compound  space group  case  method  result
francium yttrium oxide FrYO2  #194  -  DFT-PBEsol  elastic tensor component C13 34.42 GPa; elastic tensor component C33 150.9 GPa; elastic tensor component C44 21.06 GPa; ν_VRH 0.291; longitudinal sound velocity vl (polycrystalline) 4.319 km/s; polycrystalline transverse sound velocity 2.346 km/s
chalcopyrite CuInTe2  -  -3% [100] uniaxial strain  r2SCAN+SOC  ΔE vs. the undeformed cell 3.065 meV atom⁻¹; stress along the uniaxial loading direction (positive for tension) -1.040 GPa